Computed values

ordered NiSi0.5Ge0.5 (Pmc2_1, orthorhombic) (-1.5% uniaxial deformation along [010]) was studied in MACE-MPA-0 (machine-learned potential), where its elastic strain energy equals 0.937 meV/atom and its axial stress under uniaxial loading (tensile positive) equals -1.524 GPa.
Within DFT-PBE, BaSrTi2O6 (BST 50/50) (Fm-3m, cubic) (biaxial ε∥ = +1.5%, (110) plane) is found to have an elastic strain energy of 5.732 meV/atom and a mean in-plane stress (negative in compression) of 4.942 GPa.
NiPtCo (P3m1, trigonal) (+0.75% uniaxial deformation along [11-20]) was studied in EAM (force field), where its elastic strain energy equals 0.330 meV/atom and its axial stress under uniaxial loading (tensile positive) equals 1.145 GPa.
B1 magnesium selenide ((111)-plane biaxial strain: +2.4%, cell clamped out of plane) was studied in MACE-MPA-0 (machine-learned potential), where its elastic strain energy equals 10.83 meV/atom and its mean in-plane stress (negative in compression) equals 3.294 GPa.
Within PET-OMat-S (machine-learned potential), HfTa3NbC5 (Imm2) (+0.75% biaxial strain in the (001) plane) is found to have an elastic strain energy of 2.251 meV/atom and a mean in-plane stress (negative in compression) of 4.167 GPa.
MgSc2S4 (Fd-3m) (-1.5% biaxial strain in the (001) plane) was studied in DFT-PBEsol, where its elastic strain energy equals 2.251 meV/atom and its mean in-plane stress (negative in compression) equals -1.103 GPa.
A two-dimensional crystal of GeBiSbTe4 (ε = +3% along the shortest lattice translation, zero transverse strain) was studied in DFT-PBE, where its elastic strain energy equals 4.986 meV/atom and its σ2D (uniaxial, tensile positive) equals 2.361 N/m.
Within PET-MAD-S 1.6+D3(BJ) (machine-learned potential), SnSi4C5 (R3m) (+1.5% shear strain between [1-100] and [0001]) is found to have an elastic strain energy of 0.918 meV/atom and a τ of 1.787 GPa.